Calculated properties

When zinc-blende CdTe [F-43m] (temperature: 600, bands: hse06, carriers: electrons, doping: 19) is calculated with perturbation theory (r2SCAN), the clamped-ion permittivity ε_∞ used for AMSET transport calculations is 7.5. We ran perturbation theory (r2SCAN) on Be2TeSe [I-42d, no. 122] and found that its clamped-ion permittivity ε_∞ used for AMSET transport calculations is 6.3. We ran perturbation theory (r2SCAN) on MgZnO2 [P3m1, no. 156] and found that its clamped-ion permittivity ε_∞ used for AMSET transport calculations is 3.4. When HgCd3S4 [P-43m, no. 215] is calculated with perturbation theory (r2SCAN), the clamped-ion permittivity ε_∞ used for AMSET transport calculations is 6.3.